First-principles data

According to DFT (r2SCAN), MgSb2F12 (C2, #5) (remark: signs depend on the cell's orientation) has a SHG coefficient d22 of 0.02 pm/V, a SHG coefficient d16 of -0.01 pm/V, a SHG coefficient d23 of 0.01 pm/V and a SHG coefficient d14 of 0.00 pm/V.
According to DFT (r2SCAN), LaYV2O8 (I-4m2, #119) (remark: signs depend on the cell's orientation) has a SHG coefficient d31 of -0.58 pm/V.
At the DFT (r2SCAN) level, BiGaTe (Cm) (remark: signs depend on the cell's orientation) shows a SHG coefficient d12 of 47.0 pm/V, a SHG coefficient d11 of -36.0 pm/V, a SHG coefficient d32 of -34.3 pm/V, a SHG coefficient d13 of -15.5 pm/V, a SHG coefficient d31 of -12.1 pm/V and a SHG coefficient d33 of 11.5 pm/V.
According to DFT (r2SCAN), Zn2Si2As3P (C2, #5) (remark: signs depend on the cell's orientation) has a SHG coefficient d16 of 62.3 pm/V, a SHG coefficient d23 of -57.4 pm/V, a SHG coefficient d14 of -48.0 pm/V and a SHG coefficient d22 of 3.76 pm/V.
According to DFT (r2SCAN), Cu2AlBSe4 (I-4, #82) (remark: signs depend on the cell's orientation) has a SHG coefficient d31 of -11.6 pm/V and a SHG coefficient d14 of -2.65 pm/V.
At the DFT (r2SCAN) level, AlPSe3S (P1, #1) (remark: signs depend on the cell's orientation) shows a SHG coefficient d14 of 29.0 pm/V, a SHG coefficient d22 of -10.5 pm/V, a SHG coefficient d31 of -9.77 pm/V, a SHG coefficient d32 of 8.19 pm/V, a SHG coefficient d11 of -7.26 pm/V and a SHG coefficient d13 of -6.29 pm/V.
At the DFT (r2SCAN) level, MgCdO2 (R3m) (remark: signs depend on the cell's orientation) shows a SHG coefficient d22 of -15.3 pm/V, a SHG coefficient d31 of -13.7 pm/V and a SHG coefficient d33 of -11.0 pm/V.
At the DFT (r2SCAN) level, Ca3ZnAl4O10 (Pca2_1, #29) (remark: signs depend on the cell's orientation) shows a SHG coefficient d32 of 0.08 pm/V, a SHG coefficient d31 of 0.03 pm/V and a SHG coefficient d33 of -0.02 pm/V.
At the DFT (r2SCAN) level, Pb2B2O5 (P1, #1) (remark: signs depend on the cell's orientation) shows a SHG coefficient d33 of -3.58 pm/V, a SHG coefficient d31 of 2.40 pm/V, a SHG coefficient d13 of 2.37 pm/V, a SHG coefficient d14 of 1.75 pm/V, a SHG coefficient d12 of -1.34 pm/V and a SHG coefficient d16 of 1.22 pm/V.
According to DFT (r2SCAN), YAlSe3 (Ama2, #40) (remark: signs depend on the cell's orientation) has a SHG coefficient d33 of -12.9 pm/V, a SHG coefficient d31 of 8.92 pm/V and a SHG coefficient d32 of -0.03 pm/V.
According to DFT (r2SCAN), MgAl2TeSe3 (P1, #1) (remark: signs depend on the cell's orientation) has a SHG coefficient d14 of 12.8 pm/V, a SHG coefficient d32 of 3.91 pm/V, a SHG coefficient d13 of 3.80 pm/V, a SHG coefficient d11 of 3.64 pm/V, a SHG coefficient d31 of -2.85 pm/V and a SHG coefficient d33 of 1.61 pm/V.
At the DFT (r2SCAN) level, Pb2ZrTiO6 (R3m, #160) (remark: signs depend on the cell's orientation) shows a SHG coefficient d33 of -14.8 pm/V, a SHG coefficient d22 of 6.59 pm/V and a SHG coefficient d31 of -1.79 pm/V.
According to DFT (r2SCAN), NaBa4CuO4(CO3)2 (I-42m, #121) (remark: signs depend on the cell's orientation) has a SHG coefficient d14 of 2.35 pm/V.
At the DFT (r2SCAN) level, aluminate sodalite Cd4Al6O12Te (remark: signs depend on the cell's orientation) shows a SHG coefficient d14 of -1.00 pm/V.
According to DFT (r2SCAN), Ba2InSbS5 (Cmc2_1, #36) (remark: signs depend on the cell's orientation) has a SHG coefficient d32 of 5.27 pm/V, a SHG coefficient d33 of 4.29 pm/V and a SHG coefficient d31 of 2.63 pm/V.
According to DFT (r2SCAN), Pb3Zr2TiO9 (P3m1, #156) (remark: signs depend on the cell's orientation) has a SHG coefficient d33 of 11.5 pm/V, a SHG coefficient d22 of -5.48 pm/V and a SHG coefficient d31 of 1.84 pm/V.
According to DFT (r2SCAN), AgBi2CuO2Se2 (P-4m2, #115) (remark: signs depend on the cell's orientation) has a SHG coefficient d31 of 13.6 pm/V.
At the DFT (r2SCAN) level, BeZnGe2As4 (I-4, #82) (remark: signs depend on the cell's orientation) shows a SHG coefficient d14 of 103 pm/V and a SHG coefficient d31 of -13.5 pm/V.
According to DFT (r2SCAN), MgCd2S3 (Imm2, #44) (remark: signs depend on the cell's orientation) has a SHG coefficient d31 of -9.08 pm/V, a SHG coefficient d32 of 8.99 pm/V and a SHG coefficient d33 of 0.14 pm/V.
At the DFT (r2SCAN) level, NbO2F (Cc, #9) (remark: signs depend on the cell's orientation) shows a SHG coefficient d11 of 23.0 pm/V, a SHG coefficient d33 of 13.0 pm/V, a SHG coefficient d31 of 10.6 pm/V, a SHG coefficient d13 of 10.5 pm/V, a SHG coefficient d32 of 4.30 pm/V and a SHG coefficient d12 of 4.02 pm/V.
At the DFT (r2SCAN) level, In3GaP4 (P-43m, #215) (remark: signs depend on the cell's orientation) shows a SHG coefficient d14 of 66.8 pm/V.
According to DFT (r2SCAN), Zn3MoN4 (Pmn2_1, #31) (remark: signs depend on the cell's orientation) has a SHG coefficient d33 of -25.4 pm/V, a SHG coefficient d31 of 16.9 pm/V and a SHG coefficient d32 of 16.4 pm/V.
According to DFT (r2SCAN), BaGeB2Se6 (P1) (remark: signs depend on the cell's orientation) has a SHG coefficient d22 of -50.5 pm/V, a SHG coefficient d13 of 30.3 pm/V, a SHG coefficient d11 of -24.5 pm/V, a SHG coefficient d16 of 18.9 pm/V, a SHG coefficient d12 of -10.0 pm/V and a SHG coefficient d23 of 9.51 pm/V.
At the DFT (r2SCAN) level, BaGeO3 (P212121) (remark: signs depend on the cell's orientation) shows a SHG coefficient d14 of -0.35 pm/V.